First-principles data

| Compound | Space group | Method | ⟨d⟩ from the Bi site to its 12 NNs [Å] |
|---|---|---|---|
| monoclinic Mg2HgIn2Bi | Pm, monoclinic | DFT-PBEsol | 3.312 |